First-principles data

According to r²SCAN on r²SCAN+rVV10 geometries, an isolated slab with 6 metal-atom layers built from bulk P21/c Hf0.5Zr0.5O2 in the (100) orientation (Hf and Zr alternating plane by plane, 1 surface O swapped for 2 F apiece on each side of a cell of area 27 Å²) (remark: not checked against measurements) has a surface formation energy (mean of both faces, relative to the crystal and free HF and H2O at 0 K) of 0.37 J/m2, an E_rel w.r.t. bulk monoclinic P21/c, HF(g) and H2O(g) at 0 K of 105.1 meV per cation, a ΔE_rxn per O exchanged for 2 F (clean-slab reference, HF consumed, H2O formed, negative if favored) of -2.514 eV and a magnitude of the vacuum-level step across the film of 0.11 eV.

At the r²SCAN with HSE06 band edges + a polaron self-interaction correction level, a Ba-on-Al substitution (Ba_Al) in α-alumina (remark: the host's gap may be too narrow; this method missed its lab check) shows a (0/−) CTL above the VBM of 2.50 eV and a (0/−) CTL below the CBM of 5.61 eV.

According to r²SCAN+rVV10, the reaction Si-N + NH3 → Si-NH2 + H-N of one molecule with one Si-N bond in amorphous SiOCN with 11 at.% H (Si40O40N18C10H14 model) (avg. over 3 typical bond sites) (remark: this method missed its lab check on reaction energies; the glass is a bond-switching model; at some sites the attacked bond doesn't fully break) has a net reaction energy E_rxn (reference: molecule in vacuum and empty glass matrix, negative values favorable) of 1.43 eV.

At the ωB97M-V/SMD//B3LYP-D4 level, the aqueous cleavage of the Ge-Si bond of GeH(SiH3)2-SiH3 (a cluster model of SiGe) by HF (3 further explicit waters, etchant at 1 mol/L, direct path with no adduct) (remark: this method missed its lab check; the change with temperature is unreliable; ωB97M-V's barriers for Ge and SiGe are far above those from measured etch rates) shows an overall free-energy barrier ΔG‡ (80 °C, largest climb from the reactants or any earlier minimum) of 196.4 kJ/mol and a log10 k (Eyring, per bond, k in s⁻¹, 80 °C, 1 M etchant) of -16.2.

At the DFT-r2SCAN level, O vacancy in the vicinity of the a-InGaZn4O7/a-HfO2 interface (in the amorphous HfO2, 0.2 Å away from interface 1) (remark: one site in one model; one charge is only metastable; the defect moves or rebonds away from this site; a lower structure may be missing; the same calculation in HSE06 missed its lab check) shows a thermodynamic charge-state transition energy (+2/0) measured from the valence band top of amorphous InGaZn4O7 of 3.62 eV.

According to ωB97M-V//ωB97X-D3(BJ), the gas-phase dissociation TiCl3(OSiMe3)⁺ → TiCl3 + OSiMe3⁺ (rearranged) (remark: not checked against measurements) has an E_diss at 0 K of 0.88 eV.

According to HSE06 ΔSCF on r²SCAN geometries, an O atom (of a hydroxyl; neighbours Zn at 2.01 Å (which has 5 O), Zn at 2.04 Å (4 O), Zn at 2.08 Å (5 O); H at 1.007 Å; 1.01 Å from the defect) at interstitial H (charge +1; as a hydroxyl; nearest metals Zn at 2.3 Å, Zn at 2.3 Å, Zn at 2.5 Å, In at 2.6 Å and In at 2.7 Å) in amorphous mixed oxide of indium, gallium and zinc in the atomic proportions 3:1:2 (remark: a learned potential made the glass; without the cell's charged background, about 0.2 eV higher per unit of positive charge) has an O 1s core-level binding energy shift relative to the O average in the defect-free film of 0.74 eV.

At the r²SCAN-D4//ωB97X-D3(BJ) level, the dissociation of CuF(NH2) into Cu(NH2) and F in the gas phase (remark: not checked against measurements; the double hybrid and the other functionals disagree) shows an energy required to break the bond at T = 0 K of 4.71 eV.

According to B3LYP-D4/C-PCM with no outer waters, [CrCl2(OH)(H2O)3] in water (octahedral quartet, three unpaired electrons) has an interatomic distance between bonded chromium and chlorine atoms of 2.353 angstrom, a r(Cr-OH) of 1.878 angstrom, a minimum Cr–O(H2O) bond distance of 2.054 angstrom and a maximum Cr–O distance to coordinated water of 2.113 angstrom.

At the scalar-relativistic LDA level, an isolated pair of neutral Pd and Ba atoms (lowest electronic state found, relative to the separate atoms) (remark: not checked against measurements) shows an interaction potential at an internuclear distance of 1.4 Å of 38.17 eV, an interaction potential at an internuclear distance of 1.5 Å of 22.57 eV, an interaction potential at an internuclear distance of 1.6 Å of 12.51 eV, an interaction potential at an internuclear distance of 1.8 Å of 1.898 eV, an interaction potential at an internuclear distance of 2 Å of -2.277 eV and an interaction potential at an internuclear distance of 2.2 Å of -3.709 eV.

According to a collision-limit estimate on PBE0-D3(BJ), the gas-phase reaction TiCp2Br2 → TiCp2Br + Br (remark: not checked against measurements) has a log10 of an upper bound on the high-pressure rate constant in s⁻¹ at 200 °C of -8.7, a log10 of an upper bound on the high-pressure rate constant in s⁻¹ at 300 °C of -4.2 and a log10 of an upper bound on the high-pressure rate constant in s⁻¹ at 400 °C of -1.0.

According to CCSD(T)//PBE0-D3(BJ), the gas-phase reaction CrBr4 → CrBr3 + Br (remark: the program warned about an electronic state) has a bond dissociation enthalpy at 298 K of 223.9 kJ/mol.

According to ωB97M-V//r²SCAN+rVV10, the reaction GeH3* → GeH* + H2(g) (elimination from an adsorbed fragment; the group's H leaves with one of its own H atoms) at the two atoms of one dimer (Si-GeH3 and Si-H) on Si(001)-(2×1) with all other surface sites capped by H (2.36 nm² supercell) (remark: not checked against measurements; the surface rearranged as it relaxed) has a reaction energy with products at infinite separation of 1.48 eV, a reaction energy to the adsorbed products, before desorption of 1.35 eV and an energy of desorption of the gaseous product of 0.14 eV.

At the transition-state theory on RPBE with r²SCAN+rVV10's prefactor level, a single Ir adatom at an Zn-substituted A-type step of Ir(111), with every second edge atom replaced by Zn (remark: the same calculation in r2SCAN+rVV10 missed its lab check on barriers; the adatom is metastable, as it's lower once it enters or rearranges the surface; the added element's arrangement is assumed) shows a hopping rate per path for step descent at 25 °C of 0.00026 s⁻¹, a hopping rate per path for step descent at 100 °C of 0.44 s⁻¹, a hopping rate per path for step descent at 250 °C of 2000 s⁻¹ and a hopping rate per path for step descent at 400 °C of 220000 s⁻¹.

At the transition-state theory on optB88-vdW//r²SCAN+rVV10 level, the reaction MoCl5 → MoCl4* + Cl* at a full inhibitor layer of 3-hexyne (bound by hexyne + H* → C6H11*; 2.7 per nm²) on amorphous TiO2 surface with an OH density of 4.1 nm⁻² (1.46 nm² periodic slab, gas held at 10 Pa) (remark: not checked against measurements; from a constrained structure, not a true saddle; one patch of a glass that a learned potential made; with estimated vibrations) shows a decadic logarithm of the rate coefficient in s⁻¹ for reaction out of the adsorbed state at 400 °C of 6.5.

At the PBEsol ΔSCF on r²SCAN geometries level, a Mg-on-Si substitution (Mg_Si) in quartz (silica) (P3221, trigonal) (charge -2, atom: O with 1 Si at 1.55 Å and 1 Mg at 1.90 Å, 1.9 Å from the defect) (remark: such values missed their lab check) shows an O 1s binding energy shift with respect to the pristine bulk of -4.21 eV.

At the HSE06 on r²SCAN+rVV10 geometries level, a free-standing (110) film of 5 cation layers cut from zinc blende (F-43m) ZnO (indices in the a, b, c = 4.5, 4.5, 4.5 Å setting, adsorbate-free) (remark: this method missed its lab check; the k-mesh can miss a band edge) shows a bulk-referenced ionization potential (average of the two surfaces) of 7.06 eV.

At the ωB97M-V//ωB97X-D3(BJ) level, the gas-phase reaction of Ir(acac)(CO)2 with SiH2Cl2 to give IrCl(CO)2 and SiH2ClOC(CH3)(CHC(CH3)(O)) by ligand exchange (acac: acetylacetonate) (remark: not checked against measurements) shows a TS enthalpy at 298 K relative to separated reactants (singlet pathway, step 1 of 2) of 77.6 kJ/mol.

According to DFT-PBEsol, ZrO2, tetragonal, S.G. P42/nmc, cation sites 3.12% Ge and 3.12% Ti (σ = 0, single SQS configuration, Zr30GeTiO64) (remark: not checked against measurements) has a smallest pseudocubic lattice constant of 5.058 angstrom, a median of the three pseudocubic lattice parameters of 5.063 angstrom and a maximum pseudocubic lattice parameter of 5.179 angstrom.

At the DFT-r2SCAN level, interstitial H in amorphous InGaZnO4 of low density (5.53 g/cm³) (charge +1, as a hydroxyl whose O is bonded to Ga at 1.92 Å, Zn at 1.96 Å, Zn at 2.39 Å, with the next O 2.29 Å from H) (remark: a learned potential made the glass; this method's wavenumbers just missed their lab check) shows an O-H stretching frequency in the harmonic approximation of 3604 1/cm, an O–H distance of 0.974 angstrom and a net Bader charge of H of 0.60 e.

According to r²SCAN+rVV10, the Al-terminated θ-CuAl2(110) / one sheet of h-BN / Al-terminated θ-CuAl2(110) junction (listed from the bottom up, matched at 1:4:1 surface cells, strained by up to 2.2%, each crystal's close-packed rows turned from the last one's by 28° then 28°, taking the sheet's zigzag rows) (remark: an idealized interface) has an interlayer spacing (between the lower CuAl2 and the h-BN) of 3.10 Å, a shortest Al-B distance (between the lower CuAl2 and the h-BN) of 3.40 Å, a shortest Al-N distance (between the lower CuAl2 and the h-BN) of 3.04 Å, a shortest Cu-B distance (between the lower CuAl2 and the h-BN) of 3.80 Å and a shortest Cu-N distance (between the lower CuAl2 and the h-BN) of 3.55 Å.

According to DFT-r2SCAN, a Zn atom (bonded to 4 O; 3.76 Å from the defect) at an O vacancy holding one H (charge +1; as H on metal; the missing O was bonded to 1 Ga and 3 Zn; nearest metals Ga at 1.7 Å, Zn at 1.9 Å, Zn at 2.5 Å, Zn at 2.6 Å and Zn at 3.2 Å) in amorphous In-Ga-Zn oxide (In:Ga:Zn = 1:1:4) (remark: not checked against measurements; a learned potential made the glass; includes a lasting rearrangement of the glass; without the cell's charged background, about 0.2 eV higher per unit of positive charge; with the core hole its sign may differ) has an initial-state Zn 1s core-level binding energy shift relative to the Zn average in the defect-free film of 0.21 eV and an initial-state chemical shift of the Zn 1s XPS binding energy from the same atom's defect-free value of 0.18 eV.

According to DFT-r2SCAN, V_O + 2H near the interface of a-Al2O3 on bixbyite In2O3(001) (0.0 Å away from interface 1, within the bixbyite In2O3) (remark: one site in one model; the passivant doesn't stay bonded at the defect; a nearby site is lower; a lower state of another sort isn't counted; its depth differs with its charge; the same calculation in HSE06 missed its lab check) has a charge-transition level (+4/+2) above the valence band edge of bixbyite In2O3 of 0.57 eV.

At the ωB97M-V/SMD//B3LYP-D4 level, the second transition state in the aqueous cleavage of the Ge-Si bond of Ge(SiH3)(OH)2-SiH3 (a cluster model of SiGe) by HF with acetic acid (3 further explicit waters, etchant at 1 mol/L, its parts already together, associative path; at this point: Ge-Si breaks and H transfer) shows a Wiberg bond index (WBI) for the Ge-Si bond to the departing group of 0.10, an intrinsic atomic orbital partial charge on the central germanium atom of 1.33 e and a q_IAO(leaving Si) of -0.19 e.